DFT results

AuAgCu<sub>4</sub>Y<sub>6</sub> (space group I4/mmm, No. 139) / LDA / density of states N(E) averaged over approximately E<sub>F</sub> ± 0.4 eV: 0.746 states/eV per atom
Cr3Si-type RhNb<sub>3</sub>, W<sub>Nb</sub> center, 16.7% W / r²SCAN+SOC / density of states N(E) averaged over approximately E<sub>F</sub> ± 0.4 eV: 0.894 states/eV per atom
AlGa<sub>3</sub>Zn<sub>3</sub> (space group R-3, No. 148) / HSE12 / density of states N(E) averaged over approximately E<sub>F</sub> ± 0.4 eV: 0.226 states/eV per atom
ordered Hf<sub>0.5</sub>Zr<sub>0.5</sub>TaTe<sub>4</sub> (space group P-3m1, No. 164), S<sub>Te</sub> center (site 1 of 4), 1 in 24 / r²SCAN+D3(BJ)-ATM / density of states N(E) averaged over approximately E<sub>F</sub> ± 0.4 eV: 0.446 states/eV per atom
Cu<sub>4</sub>SrAs<sub>2</sub> (space group P4<sub>2</sub>/mnm, No. 136), Ag<sub>Cu</sub> center, 1 in 16 / HISS / density of states N(E) averaged over approximately E<sub>F</sub> ± 0.4 eV: 0.112 states/eV per atom
Ge<sub>6</sub>Si<sub>5</sub>C (space group Pm, No. 6), Si<sub>Ge</sub><sup>0</sup> center (site 5 of 6), 72-atom cell / HISS / density of states N(E) averaged over approximately E<sub>F</sub> ± 0.4 eV: 0.014 states/eV per atom
BiAg<sub>5</sub>Mg<sub>4</sub> (space group P4/mmm, No. 123) / SG4 (remark: doubtful) / density of states N(E) averaged over approximately E<sub>F</sub> ± 0.4 eV: 0.270 states/eV per atom
SnPt<sub>5</sub>Sb (space group P4/mmm, No. 123), In<sub>Sb</sub> center, 1 in 4 / PBEsol / density of states N(E) averaged over approximately E<sub>F</sub> ± 0.4 eV: 0.320 states/eV per atom
Zn<sub>7</sub>PdCa<sub>2</sub> (space group P-4m2, No. 115), B<sub>i</sub><sup>0</sup> center, 30-atom cell / PBEsol / density of states N(E) averaged over approximately E<sub>F</sub> ± 0.4 eV: 0.422 states/eV per atom
SrMgPdZn (space group R3m), Ca substituting for Sr, 1 in 13 / HSE06 / density of states N(E) averaged over approximately E<sub>F</sub> ± 0.4 eV: 0.424 states/eV per atom
Nb<sub>2</sub>TaSi<sub>6</sub> (space group C222, No. 21) / PBEsol / density of states N(E) averaged over approximately E<sub>F</sub> ± 0.4 eV: 0.320 states/eV per atom
Ti3O4 (space group I4/mmm), S substituting for O (4-fold site), 1 in 20 / HSE06 (remark: doubtful: the cells may differ in a second way, such as a distortion that only some of them made, so their differences needn't come from the stated change) / density of states N(E) averaged over approximately E<sub>F</sub> ± 0.4 eV: 0.210 states/eV per atom
IrCo2Al3 (space group P4/mmm), neutral Ir-on-Al antisite (next to 6 Al and 8 Co), 24-atom cell / r2SCAN / density of states N(E) averaged over approximately E<sub>F</sub> ± 0.4 eV: 0.329 states/eV per atom / spin polarization ratio near the Fermi energy: 12.37 % / total spin moment per cell: 7.445 μB / maximum local spin moment: 1.101 μB
SnRu<sub>3</sub>Sc<sub>2</sub> (space group P-3m1, No. 164), Ag<sub>Ru</sub> center (next to 6 Sc and 2 Sn), 1 in 18 / PBEsol / density of states N(E) averaged over approximately E<sub>F</sub> ± 0.4 eV: 0.682 states/eV per atom
InPd<sub>5</sub>Ge (space group P4/mmm, No. 123) / HSEsol / density of states N(E) averaged over approximately E<sub>F</sub> ± 0.4 eV: 0.253 states/eV per atom
hexagonal close-packed Ti, Mg<sub>Ti</sub> center, 1 in 36 / BEEF-vdW / density of states N(E) averaged over approximately E<sub>F</sub> ± 0.4 eV: 1.304 states/eV per atom